According to DFT-r2SCAN, Cu2MgSSe3Si [Pmn2_1] has a computed E_g of 1.61 eV.
At the DFT-r2SCAN level, O7Sn2Sr3 [I4/mmm] shows a B_0 of 140 GPa.
According to r2SCAN+rVV10, tetragonal Ru2Si3 [P-4c2] has a formation energy from the elements of -0.60 eV/atom.
According to DFT-r2SCAN, Mo5Ta6Ti [Cmmm] (remark: the magnetic order is undecided) has a net spin moment of 0.06 μB per atom.
At the DFT-r2SCAN level, HfMoSb4 [Cm] shows a B_0 of 97 GPa.
According to r2SCAN+rVV10, a (0001)-oriented surface of CsCu3O2 [P-3m1] has a surface energy of 0.39 J/m2.
At the DFT-r2SCAN level, a (11-20)-oriented surface of GeHf2Mn3 [P6_3/mmc] shows a work function Φ of 4.12 eV.
According to DFT-r2SCAN, a (010)-oriented surface of In5Pb [Cmmm] has a surface energy of 0.36 J/m2.
According to DFT-r2SCAN, Cd24O32VZn7 [Cm] has a mass density of 6.39 g/cm3, an energy above the convex hull of competing phases of 61 meV/atom, a cohesive energy of 3.38 eV/atom and a Fermi-level density of states of 0.05 per eV per atom.
At the DFT-HSE06 level, beta-silver vanadium trioxide [Cm] shows a computed direct gap E_g^dir of 2.78 eV.
According to r2SCAN+rVV10, the (11-22) surface of Ta2Cr3Si [P63/mmc] (no spin) has a surface energy of 3.63 J/m2.
At the r2SCAN+rVV10 level, O48RhRu11 [C2] shows a mean atomic volume of 14.3 A^3/atom.
According to DFT-r2SCAN, Ac3Cd2In3 [Cmcm] has a shear elastic modulus of 30 GPa and a Young's modulus E of 74 GPa.
According to the study of a defect (r2SCAN+rVV10, against HSE06's band edges), interstitial As in In5SnSb3Te [P1] has a defect formation enthalpy at mid-gap E_F under the growth conditions most favourable to the defect of 2.27 eV and a ΔE_f of the interstitial (E_F at mid-gap, μ of the pure element) of 1.55 eV.
At the DFT-r2SCAN level, AuBeTa [Cmcm] shows a net spin moment of 0.00 μB per atom.
At the r2SCAN+rVV10 level, Ga3N20O56Pd [C2] (remark: the magnetic order is undecided) shows a net spin moment of 0.04 μB per atom.